## gaseous Mo(C6H6)2, name: bis(benzene)molybdenum
binary-encounter-Bethe (BEB) theory on Hartree-Fock orbitals with an ωB97M-V threshold results
remark: not checked against measurements
Maxwellian electron-impact ionization rate coefficient at Te = 2 eV: 5.4e-15 m³/s
Maxwellian electron-impact ionization rate coefficient at Te = 3 eV: 2.2e-14 m³/s
Maxwellian electron-impact ionization rate coefficient at Te = 5 eV: 8.2e-14 m³/s

## monoclinic hafnium oxide (P2₁/c, monoclinic), vanadium-on-hafnium substitution, charge 0, spin 1/2, about C1 symmetry, nucleus: Hf with 7 O at 2.03 to 2.26 Å, 3.19 Å from the atom with the most spin
DD-PBE0 on HSE06 geometries results
remark: hardly checked against measurements for such a metal; the isotropic part lacks core polarization
isotropic hyperfine coupling constant of ¹⁷⁷Hf: 8.99 MHz
dipolar ¹⁷⁷Hf hyperfine coupling constant T (A∥ = a_iso + 2T): 0.41 MHz

## C2H6 adsorbed on bare AlN(10-10), coverage 1.08 per nm², intact
ωB97M-V//r2SCAN+rVV10 results
remark: not checked against measurements
E_ads (negative for stable adsorption): -0.54 eV

## periodic stack of TiO₂ and HfO₂ (101) layers sharing one rutile lattice, bilayer period of 3 + 1 cation planes, zero-stress P21/c phase, directions indexed as in ideal rutile
r2SCAN+rVV10 results
remark: not checked against measurements; the rutile cell can't hold a distortion that may lower it
a-axis lattice constant: 4.636 Å
cell length b: 4.653 Å
lattice parameter c: 3.021 Å
V/f.u.: 32.58 Å^3
maximum deviation from 90° of the angles between lattice vectors: 0.2 °

## ligand-exchange pathway from Rh(CH₂CHCH₂)(CO)₂ + In(CH₃)₃ to Rh(CH₃)(CO)₂ + In(CH₂CHCH₂)(CH₃)₂ in the gas phase
transition-state theory with Eckart tunneling on ωB97M-V//ωB97X-D3(BJ) results
remark: not checked against measurements; in ωB97M-V at 300 °C it's limited by the products' separation, so only an upper bound
decadic logarithm of the fraction of reactive collisions in the infinite-pressure limit at 100 °C: -20.7
decadic logarithm of the fraction of reactive collisions in the infinite-pressure limit at 200 °C: -16.1
decadic logarithm of the fraction of reactive collisions in the infinite-pressure limit at 300 °C: -13.1
decadic logarithm of the fraction of reactive collisions in the infinite-pressure limit at 400 °C: -11.1

## (101) facet of SiO₂ in the α-cristobalite phase capped with 4.9 F per nm², C atom (bonded to 3 H and N; C-N 1.45 Å; one of 3 alike) of intact adsorbed Hf(NEtMe)4, surface concentration Γ = 0.61 nm⁻²
r2SCAN+rVV10 results
minimum C–H bond length: 1.09 Å
largest bond length d(C–H): 1.10 Å
height along the surface normal, measured from the adsorbate-free slab's topmost heavy atom: 1.4 Å

## hydroxylated α-Al2O3(0001), with 15.3 bridging OH per nm², reaction O-H* + (O)2SiH2* → (O)3SiH* + H2 (later ligand exchange; following O-H* + SiH2Cl2 → O-SiH2Cl* + HCl and then O-H* + O-SiH2Cl* → (O)2SiH2* + HCl; the grafted Si is bonded to two O of the surface), 1.37 nm² cell
r2SCAN+rVV10 results
ε_HOMO of the product slab relative to the vacuum level after removal of any volatile product: -6.12 eV
lowest unoccupied orbital energy of the slab on the vacuum scale after the step, once any gaseous product has left: -0.72 eV
outward dipole moment change Δμ per cell after the reaction step, relative to the surface before it, excluding any gas-phase product: -0.15 e Å

## Tl-doped InP (F-43m, 3.1×10²⁰ cm⁻³, 1.56% of In sites substituted), periodic doping, neutral charge state, lattice vectors held at pristine r2SCAN+rVV10 values, SOC off
DFT (r2SCAN) results
remark: not checked against measurements
number of free charge carriers in the host bands per impurity atom: 0.00